DFT results

With CHGNet 0.3.0 (machine-learned potential), we obtain for spinel LiV2O4 (-0.75% biaxial strain in the (001) plane) an E_strain of 0.023 meV per atom and an avg. in-plane stress (+ = tension) of -0.085 GPa.
With DFT-LDA, we obtain for tetragonal SrCuNiAs2 (space group #119) (+3% uniaxial strain along [100]) (remark: doubtful: it includes the strain energy of another functional's geometry) an E_strain of 12.43 meV per atom.
Calculations on orthorhombic KCu2NbSe4 (space group #40) (-1.6% biaxial strain in the (001) plane) with GGA-PBE yield an E_strain of 1.926 meV per atom and an avg. in-plane stress (+ = tension) of -0.642 GPa.
Calculations on orthorhombic Sc4InN5 (space group #71) (+1.6% biaxial strain in the (010) plane) with GGA-PBE yield an E_strain of 6.268 meV per atom and an avg. in-plane stress (+ = tension) of 5.488 GPa.
Calculations on gamma-CuTi-type TiAg (+0.75% biaxial strain in the (001) plane) with EAM (force field) yield an E_strain of 0.487 meV per atom and an avg. in-plane stress (+ = tension) of 0.455 GPa.
Calculations on hexagonal Sc4CdPb (space group #187) (+3% uniaxial strain along [1-100]) with PET-MAD-S 1.6 (machine-learned potential) yield an E_strain of 4.396 meV per atom and a σ (uniaxial, tension positive) of 1.809 GPa.
With PET-OMAD-S (machine-learned potential), we obtain for hexagonal Sc2SeTe2 (space group #187) (+1% biaxial strain in the (0001) plane) an E_strain of 2.658 meV per atom and an avg. in-plane stress (+ = tension) of 1.416 GPa.
With GGA-PBE, we obtain for orthorhombic Sn4GeSi3 (space group #25) (-1.2% biaxial strain in the (010) plane) an E_strain of 3.053 meV per atom and an avg. in-plane stress (+ = tension) of -1.338 GPa.
Calculations on monoclinic Pb6SSe2Te3 (space group #12) (+3.6% biaxial strain in the (001) plane) with PET-OMAD-S (machine-learned potential) yield an E_strain of 10.75 meV per atom and an avg. in-plane stress (+ = tension) of 1.602 GPa.
With PET-OMAD-S (machine-learned potential), we obtain for In2Ga2As3Sb (space group Cm) (-3% biaxial strain in the (001) plane) an E_strain of 13.22 meV per atom and an avg. in-plane stress (+ = tension) of -2.683 GPa.
With DFT-LDA, we obtain for tetragonal Mg2ZnO3 (space group #139) (+1.5% biaxial strain in the (001) plane) an E_strain of 3.931 meV per atom and an avg. in-plane stress (+ = tension) of 4.329 GPa.
Calculations on monoclinic CoCrGe2 (space group #4) (-3% uniaxial strain along [001]) with PET-OMat-S (machine-learned potential) yield an E_strain of 6.796 meV per atom and a σ (uniaxial, tension positive) of -5.715 GPa.
Calculations on trigonal Ga2AlN3 (space group #156) (+1.6% uniaxial strain along [0001]) with DFT-LDA yield an E_strain of 3.350 meV per atom and a σ (uniaxial, tension positive) of 6.188 GPa.
With PET-OMAD-S+D3(BJ) (machine-learned potential), we obtain for tetragonal CaMgNH (space group #109) (+1.5% biaxial strain in the (100) plane, other dimensions held) an E_strain of 2.845 meV per atom and an avg. in-plane stress (+ = tension) of 2.341 GPa.
With GGA-PBE, we obtain for orthorhombic InGaPSb (space group #25) (-2.4% biaxial strain in the (001) plane) an E_strain of 8.713 meV per atom and an avg. in-plane stress (+ = tension) of -2.094 GPa.
With MACE-MPA-0 (machine-learned potential), we obtain for orthorhombic CuInSSe (space group #25) (-1.5% uniaxial strain along [100]) an E_strain of 1.027 meV per atom and a σ (uniaxial, tension positive) of -0.935 GPa.
Calculations on C14 ZrMn2 (space group P63/mmc) (+1.5% uniaxial strain along [11-20], other dimensions held) with PET-OMat-S (machine-learned potential) yield an E_strain of 1.550 meV per atom and a σ (uniaxial, tension positive) of 2.249 GPa.
With PET-OMAD-S (machine-learned potential), we obtain for tetragonal BaSrHf2O6 (space group #123) (-1.5% biaxial strain in the (001) plane) an E_strain of 7.940 meV per atom and an avg. in-plane stress (+ = tension) of -6.238 GPa.
With PET-OMAD-S (machine-learned potential), we obtain for tetragonal LaAgSb2 (space group #129) (-2.4% biaxial strain in the (100) plane) an E_strain of 9.671 meV per atom and an avg. in-plane stress (+ = tension) of -2.599 GPa.
Calculations on tetragonal LiScCoH5 (space group #129) (-3% biaxial strain in the (001) plane) with PET-OMat-S (machine-learned potential) yield an E_strain of 7.686 meV per atom and an avg. in-plane stress (+ = tension) of -5.181 GPa.
Calculations on WMo (space group Cmmm) (+0.8% uniaxial strain along [001]) with EAM (force field) yield an E_strain of 1.148 meV per atom and a σ (uniaxial, tension positive) of 2.905 GPa.
With PET-OMat-S (machine-learned potential), we obtain for TaNbAs2 (space group Imm2) (-1% biaxial strain in the (001) plane) an E_strain of 3.476 meV per atom and an avg. in-plane stress (+ = tension) of -3.161 GPa.
Calculations on rhombohedral BaHfN2 (space group #160) (+2.4% biaxial strain in the (0001) plane) with PET-MAD-S 1.6+D3(BJ) (machine-learned potential) yield an E_strain of 13.00 meV per atom and an avg. in-plane stress (+ = tension) of 4.293 GPa.
Calculations on trigonal MoSSe (space group #164) (-4.5% biaxial strain in the (0001) plane, other dimensions held) with MACE-MPA-0+D3(BJ) (machine-learned potential) yield an E_strain of 80.56 meV per atom and an avg. in-plane stress (+ = tension) of -16.79 GPa.
With GFN1-xTB (tight binding), we obtain for trigonal SnGeSi (space group #156) (-2% uniaxial strain along [11-20]) an E_strain of 2.219 meV per atom and a σ (uniaxial, tension positive) of -1.313 GPa.
With PET-OMat-S+D3(BJ) (machine-learned potential), we obtain for LiNbO3-type ZnGeO3 (-1% biaxial strain in the (10-10) plane) an E_strain of 2.153 meV per atom and an avg. in-plane stress (+ = tension) of -3.619 GPa.
With MEAM (force field), we obtain for orthorhombic Fe2Co3Ni3 (space group #47) (-1.2% uniaxial strain along [100]) an E_strain of 0.937 meV per atom and a σ (uniaxial, tension positive) of -2.204 GPa.
With GFN1-xTB (tight binding), we obtain for 2H-GaAs (-2.25% uniaxial strain along [11-20], other dimensions held) an E_strain of 3.881 meV per atom and a σ (uniaxial, tension positive) of -2.382 GPa.
Calculations on monoclinic In6Se7 (space group #11) (+2.4% biaxial strain in the (001) plane, other dimensions held) with PET-OMAD-S (machine-learned potential) yield an E_strain of 8.098 meV per atom and an avg. in-plane stress (+ = tension) of 2.005 GPa.
With GGA-PBE, we obtain for theta-CuGa2 (-2.25% biaxial strain in the (001) plane) (remark: doubtful) an E_strain of 6.842 meV per atom.
Calculations on tetragonal TiNbN2 (space group #123) (+0.8% uniaxial strain along [001]) with GGA-PBE yield an E_strain of 1.031 meV per atom and a σ (uniaxial, tension positive) of 4.203 GPa.
Calculations on monoclinic Ga2Al3NP4 (space group #8) (-0.5% biaxial strain in the (100) plane) with PET-OMAD-S (machine-learned potential) yield an E_strain of 0.553 meV per atom and an avg. in-plane stress (+ = tension) of -0.951 GPa.